1. Cs8KYZr3As8 [C2]: r2SCAN meta-GGA E_form -0.89 eV per atom
2. TbZrSe2 (terbium zirconium selenide) [R-3m, rhombohedral]: r2SCAN meta-GGA E_form -1.61 eV per atom
3. Au4Cd3Zn [P4/mmm]: r2SCAN meta-GGA E_form -0.21 eV per atom
4. YAcSb2Te2 [P4mm]: r2SCAN+rVV10 E_form -1.37 eV per atom
5. La3Cu3BiSb3 (lanthanum copper bismuth antimonide) [R3c, rhombohedral]: r2SCAN meta-GGA E_form -0.91 eV per atom
6. Ca2H2Te [P-3m1]: r2SCANh E_form -1.10 eV per atom
7. Dy-Hg compound DyHg2 [P6/mmm, hexagonal]: r2SCAN meta-GGA E_form -0.49 eV per atom
8. C15 LaMg2 [Fd-3m]: DFT (PBEsol) E_form -0.10 eV per atom
9. Ba6Hf5TiO18 (barium hafnium titanium oxide) [C2/m, monoclinic]: r2SCAN meta-GGA E_form -3.61 eV per atom
10. TaV2Se6 [P-31m]: r2SCAN+rVV10 E_form -0.90 eV per atom
11. LiSc5Zr3N9 (lithium scandium zirconium nitride) [Imm2, orthorhombic]: r2SCAN meta-GGA E_form -2.00 eV per atom
12. LaTiN2 (lanthanum titanium nitride) [Pmmn, orthorhombic]: r2SCAN meta-GGA E_form -1.72 eV per atom